DFT results

PBE gives a neutral vacant La site in LaPd5 (P6/mmm) (supercell size: 36 atoms) a mean outward shift of the defect site's first shell of neighbours of -0.023 Å and a largest shift of a host atom of 0.132 Å.
PBEsol gives a neutral vacant Al site in Sc3AlN4 (R-3m) (supercell size: 32 atoms) a mean outward shift of the defect site's first shell of neighbours of 0.119 Å and a largest shift of a host atom of 0.121 Å.
PBE gives a neutral P-on-B antisite in B4SbP3 (P-43m) (32-atom cell) a mean outward shift of the defect site's first shell of neighbours of 0.262 Å and a largest shift of a host atom of 0.308 Å.
r²SCAN predicts that a neutral vacant S site in LuNaSSe (I4_1md) (supercell size: 32 atoms) has a mean outward shift of the defect site's first shell of neighbours of -0.030 Å and a largest shift of a host atom of 0.201 Å.
LDA predicts that a neutral Hf-on-Mn antisite in MnHfO3 (R3c) (supercell size: 40 atoms) has a mean outward shift of the defect site's first shell of neighbours of -0.055 Å and a largest shift of a host atom of 0.095 Å.
r²SCAN predicts that a neutral vacant N site (next to 6 Mo) in WMo3N4 (P-3m1) (supercell size: 32 atoms) has a mean outward shift of the defect site's first shell of neighbours of -0.017 Å and a largest shift of a host atom of 0.073 Å.
PBE predicts that a neutral vacant O site (site 2 of 3) in Li5SbO5 (C2/m) (supercell size: 33 atoms) has a mean outward shift of the defect site's first shell of neighbours of 0.032 Å and a largest shift of a host atom of 0.181 Å.
PBEsol predicts that a neutral Al-on-Ga antisite in Al2GaAs3 (Cc) (supercell size: 36 atoms) has a mean outward shift of the defect site's first shell of neighbours of -0.006 Å and a largest shift of a host atom of 0.007 Å.
PBEsol predicts that a neutral vacant Ge site (site 3 of 3) in ZrGe3O8 (Pmmm) (supercell size: 36 atoms) has a mean outward shift of the defect site's first shell of neighbours of 0.181 Å and a largest shift of a host atom of 0.641 Å.
PBE predicts that a neutral vacant Si site (site 2 of 2) in PtPdSi2 (Pmn2_1) (supercell size: 32 atoms) has a mean outward shift of the defect site's first shell of neighbours of 0.005 Å and a largest shift of a host atom of 0.129 Å.
PBEsol predicts that a neutral Cd-on-Hg antisite (site 1 of 4) in CdHg3Te4 (Pmm2) (supercell size: 32 atoms) has a mean outward shift of the defect site's first shell of neighbours of -0.006 Å and a largest shift of a host atom of 0.011 Å.
PBE gives a neutral vacant Sb site in zincblende indium antimonide (F-43m) (supercell size: 32 atoms) a mean outward shift of the defect site's first shell of neighbours of -0.094 Å and a largest shift of a host atom of 0.708 Å.
r²SCAN gives a neutral vacant Zr site in Hf2ZrCN2 (Imm2) (supercell size: 30 atoms) a mean outward shift of the defect site's first shell of neighbours of 0.097 Å and a largest shift of a host atom of 0.119 Å.
PBE gives a neutral Al-on-Ga antisite (6-fold site) in GaAlO3 (P1) (30-atom cell) a mean outward shift of the defect site's first shell of neighbours of -0.063 Å and a largest shift of a host atom of 0.084 Å.
PBEsol predicts that a neutral Ga-on-In antisite in InGa2As2Sb (Cm) (biaxial ε_∥ = -1%, (001) plane in the ordered lattice's basis, cell size 30 atoms) has a mean outward shift of the defect site's first shell of neighbours of -0.132 Å and a largest shift of a host atom of 0.138 Å.
PBE predicts that a neutral vacant Pb site (next to 6 S) in Pb4S2SeTe (R3m) (supercell size: 32 atoms) has a mean outward shift of the defect site's first shell of neighbours of 0.195 Å and a largest shift of a host atom of 0.278 Å.
PBEsol gives a neutral vacant C site (site 1 of 5) in 15R-silicon carbide (R3m) (supercell size: 40 atoms) a mean outward shift of the defect site's first shell of neighbours of 0.002 Å and a largest shift of a host atom of 0.106 Å.
PBEsol gives a neutral O vacancy (site 3 of 8) in HfZrTi2O8 (Pm) (24-atom cell) a mean outward shift of the defect site's first shell of neighbours of -0.024 Å and a largest shift of a host atom of 0.173 Å.
r²SCAN predicts that a neutral vacant Au site in ScAu3 (P6_3/mmc) (supercell size: 24 atoms) has a mean outward shift of the defect site's first shell of neighbours of -0.043 Å and a largest shift of a host atom of 0.076 Å.
r²SCAN+D3(BJ) gives a neutral Se-on-S antisite (site 1 of 2) in WMoTe2SSe (P1) (supercell size: 24 atoms) a mean outward shift of the defect site's first shell of neighbours of 0.028 Å and a largest shift of a host atom of 0.031 Å.
PBEsol gives a neutral vacant Al site in β-Mn-type Mo3Al2C (supercell size: 24 atoms) a mean outward shift of the defect site's first shell of neighbours of -0.044 Å and a largest shift of a host atom of 0.519 Å.
PBEsol predicts that a neutral vacant N site (site 1 of 6) in InGa5N6 (Cm) (supercell size: 36 atoms) has a mean outward shift of the defect site's first shell of neighbours of -0.084 Å and a largest shift of a host atom of 0.240 Å.
PBE predicts that a neutral Cr vacancy in CrN (I4/mmm) (32-atom cell) has a mean outward shift of the defect site's first shell of neighbours of 0.072 Å and a largest shift of a host atom of 0.107 Å.
rev-vdW-DF2 predicts that a neutral vacancy (site 1 of 2) in graphite (carbon) (P6_3/mmc) (supercell size: 36 atoms) has a mean outward shift of the defect site's first shell of neighbours of 0.042 Å and a largest shift of a host atom of 0.042 Å.